Calculated properties

Task: estimate the r²SCAN+rVV10 result for V_N+H near the h-BN/1L-WSe2 interface (1.9 Å into the h-BN from interface 1) (remark: one site in one model; one charge is only metastable; includes a wider rearrangement of the stack; its depth differs with its charge; the same calculation in HSE06 missed its lab check).
Answer: (+2/+1) charge transition level above the VBM of monolayer WSe2 -0.09 eV, (+2/0) charge transition level above the VBM of monolayer WSe2 -0.37 eV and (+1/0) charge transition level above the VBM of monolayer WSe2 -0.65 eV

Task: estimate the HSE06+D3(BJ) result for a Se vacancy with added 2 F near the interface of amorphous Al2O3 on monolayer WSe2 (1.6 Å into the monolayer WSe2 from interface 1) (remark: one site in one model; includes a wider rearrangement of the stack; this method missed its lab check).
Answer: (0/-1) charge transition level above the VBM of monolayer WSe2 1.03 eV